DFT results

Compound & Space group & Functional & Real part of the dielectric function at 633 nm & Optical dielectric constant (imaginary part, 633 nm) \\
\hline
Hf3TaC4 & Cmmm & r2SCAN & 7.9 & 7.8 \\
LuAu$_{2}$ & #139 & r2SCAN & 6.5 & 27 \\
ordered Hf$_{0.5}$Zr$_{0.5}$Ru & #225 & r2SCAN & 6.1 & 24 \\
ScPd$_{4}$Ag$_{3}$ & #139 & r2SCAN & -4.1 & 24 \\
Ti3VC4 & I4/mmm & r2SCAN & 13 & 19 \\
BaAu$_{6}$In$_{4}$ & #174 & r2SCAN & -14 & 14 \\
NbPd$_{14}$Ag & #123 & r2SCAN & -13 & 25 \\
Hf$_{6}$PdSe$_{2}$ & #189 & r2SCAN & -2.1 & 23 \\